Computed values

| Formula | Symmetry | Method | E_form [eV/atom] |
|---|---|---|---|
| Fe-Ni-Au compound Fe2Ni6Au | #12 | DFT (r2SCAN) | -0.02 |
| SrGeS3 | C2/m | r2SCAN+rVV10 | -1.24 |